When CaCuFeGe2 [I-4m2, #119] is calculated with HSE06 (remark: not the ground state), the calculated energy gap is 0.00 eV.
We ran M08-SO on C20H10N4O2 [P-1] and found that its calculated energy gap is 4.18 eV.
We ran MS-B86bl on Tl2NbBr6 [C2/m, #12] and found that its calculated energy gap is 0.00 eV.
We ran HSE06 on Au5InF8 [C2/m, #12] and found that its calculated energy gap is 1.97 eV.
We ran GGA-PBEsol on CTe2 [Pbcn, #60] (ε_biax = +1.6% in the (001) plane) and found that its calculated energy gap is 1.14 eV.
We ran PBEsol+D3(BJ) on I2Br [C2, #5] (+1% strain applied along the [100] axis) and found that its calculated energy gap is 1.10 eV.
When 1T-MoSe2 (same cell size and shape as NbSe2) is calculated with HSE06+D3(BJ), the calculated energy gap is 0.00 eV. Measurements on MoSe2 (P63/mmc) find a band gap of 1.1 eV (n-type).
We ran B1WC on SnSiN2 [Ima2] and found that its calculated energy gap is 1.40 eV.
We ran HISS+SOC on PdPt3Si4 [P-1, #2] (-3% strain applied along the [100] axis) and found that its calculated energy gap is 0.00 eV.
We ran GGA-PBEsol on Ru5Pt4 [I4/mmm, #139] (+1% strain applied along the [110] axis) and found that its calculated energy gap is 0.00 eV.
We ran GW (G₀W₀@r2SCAN) on HgZn3S4 [P3m1] and found that its calculated energy gap is 1.92 eV.
When B19 MoPt (ε_biax = +3% in the (001) plane) is calculated with LDA, the calculated energy gap is 0.00 eV.
When Sn3GeC10 [R3m, #160] is calculated with r²SCAN, the calculated energy gap is 0.00 eV.
When Sn5Ge4Si7 [Pm] is calculated with N12, the calculated energy gap is 0.00 eV.
When Zn2OS [I-42d] is calculated with HSE06, the calculated energy gap is 2.56 eV. In experiments on ZnO0.5S0.5 (alloy), the band gap is 2.6 eV (films by pulsed laser deposition and ALD).
When Sc5GaN6 [C2/m] (+2% biaxial strain in the (001) plane) is calculated with GW (G₀W₀@PBEsol), the calculated energy gap is 1.46 eV.
We ran PBEsol+DMFT on Pt2Co3In3 [P-62m, #189] and found that its calculated energy gap is 0.00 eV.
When NiTlSe [C2/m, #12] is calculated with HSE06, the calculated energy gap is 0.00 eV.
We ran LDA on HfSnPt2S8 [P2/m] (+1% biaxial strain in the (001) plane) and found that its calculated energy gap is 0.00 eV.
When C18H12F4 [P-1, #2] (-1% strain applied along the [010] axis) is calculated with non-SCC DFTB+LJ (tight binding), the calculated energy gap is 2.15 eV.
We ran HSE06 on MgY2HfO6 [R-3, #148] and found that its calculated energy gap is 6.25 eV.
When CaBi2GeO6 [R3, #146] is calculated with HSE06, the calculated energy gap is 4.21 eV.
When AgCo4Ni3 [P3m1, #156] (ε_biax = -2.25% in the (0001) plane) is calculated with HSE06, the calculated energy gap is 0.00 eV.
When Mg2AgCl5 [Cmcm, #63] is calculated with HSE06, the calculated energy gap is 4.56 eV.